Computed values

DFT-PBEsol run on Be2CdHgSe4 [I-4] finished: electron band mass = 0.14 m0
OFR2 run on LiRh2Al [Fm-3m] finished: mean density of states in a window of roughly ±0.2 eV centred on EF = 0.670 states/eV per atom, avg. Fermi velocity vF = 5.641 10⁵ m/s
PET-MAD-S 1.6 (machine-learned potential) run on AsGaIn2Sb2 [I-4m2] finished: lowest zone-centre optic mode frequency (negative when imaginary) = 50.13 1/cm
PET-MAD-S 1.6 (machine-learned potential) run on BaCaMg [Imma] finished: heat of formation = -0.04 eV per atom
vdW-DF-cx run on Ti2SeO [P-62m] (remark: doubtful: it includes the strain energy of another functional's geometry) finished: formation energy referenced to the P-6m2 phases of TiO and TiSe = 468.0 meV atom⁻¹
r2SCAN+D3(BJ) run on barium carbonate [Imm2] finished: heat of formation = -2.44 eV per atom [observed: BaCO3 (witherite, Pnma): formation enthalpy -1216.3 kJ/mol (298 K)]
RPA@r2SCAN run on cubic scandium nitride finished: heat of formation = -2.10 eV per atom [observed: formation enthalpy -284.5 kJ/mol (single crystal, 298 K)]
PBE0 run on Ca2F2S [I4/mmm] finished: highest zone-center phonon frequency of the computed cell = 418.5 1/cm